Computed values

| Formula | Case | Theory | Remark | log10(r_net / s⁻¹) per site at 150 °C, competing reactions neglected | log10(r_net / s⁻¹) per site at 250 °C, competing reactions neglected | log10(r_net / s⁻¹) per site at 350 °C, competing reactions neglected | log10(r_net / s⁻¹) per site at 450 °C, competing reactions neglected |
|---|---|---|---|---|---|---|---|
| SiO2 (amorphous, dried, strained exposed Si, 1.4 free OH/nm²) | reaction SiHCl3 → SiCl3* + H*, 10 Pa gas pressure, 1.45 nm² cell | transition-state theory on r2SCAN+rVV10 | this method missed its lab check on sticking probabilities; one patch of a glass that a learned potential made; the product can fall back, so it assumes a further step that takes 1 s; the slab has a lower form | -2.4 | -2.0 | -1.8 | -2.5 |